Within Meep, on r2SCAN, YHf3N4 (C2/m) is found to have a wire grid polarizer contrast ratio at 248 nm of 16.6 dB and a pass-axis transmittance of the wire grid at 248 nm of 58 %.